{"formula": "ZnInGaO₄ (zinc indium gallium oxide)", "sg": "R3m, rhombohedral", "case": "gadolinium-for-indium substitution", "xc": "DD-RSH-CAM", "zero-phonon line for electron capture in charge state +1 [eV]": 3.41, "lattice reorganization energy λ (e⁻ capture, initial q = +1) [eV]": 1.24, "average vibrational quantum for electron capture by a centre of charge +1 [meV]": 42, "lower bound to the Huang-Rhys S factor for electron capture at a centre in charge state +1": 29.1, "classical barrier for nonradiative electron capture in the +1 charge state [eV]": 0.95, "photoluminescence peak energy for radiative recombination of a conduction-band electron with the defect in charge state +1 [eV]": 2.17}
{"formula": "θ-AlF₃", "case": "fluorine self-interstitial", "xc": "r2SCAN with HSE06 band edges", "zero-phonon line for electron capture in charge state 0 [eV]": 6.24, "lattice reorganization energy λ (e⁻ capture, initial q = 0) [eV]": 2.87, "photoluminescence peak energy for radiative recombination of a conduction-band electron with the defect in charge state 0 [eV]": 3.37, "emission FWHM at room temperature for electron capture in charge state 0 [eV]": 1.13}
{"formula": "ZnMoTeO₆", "sg": "P2₁2₁2, orthorhombic", "case": "aluminum-for-zinc substitution", "xc": "r2SCAN+rVV10 with HSE06 band edges", "remark": "further charges may be stable", "zero-phonon line (ZPL) for hole capture at q = 0 [eV]": 3.20, "E_rel (h⁺ capture at q = 0) [eV]": 0.99, "mean phonon energy ħω for hole capture at q = 0 [meV]": 70, "lower-bound Huang-Rhys factor for capture of a hole by the defect with charge 0": 14.2, "classical activation energy for non-radiative capture of a hole by the defect with charge 0 [eV]": 1.23, "emission peak energy for radiative hole capture in charge state 0 [eV]": 2.21}
{"formula": "bridgmanite (MgSiO3)", "sg": "Pnma", "case": "Mn on Mg's site", "xc": "r2SCAN with HSE06 band edges", "zero-phonon line for electron capture in charge state +1 [eV]": 5.17, "lattice reorganization energy λ (e⁻ capture, initial q = +1) [eV]": 1.68, "average vibrational quantum for electron capture by a centre of charge +1 [meV]": 77, "lower bound to the Huang-Rhys S factor for electron capture at a centre in charge state +1": 21.9, "classical barrier for nonradiative electron capture in the +1 charge state [eV]": 1.81, "photoluminescence peak energy for radiative recombination of a conduction-band electron with the defect in charge state +1 [eV]": 3.49}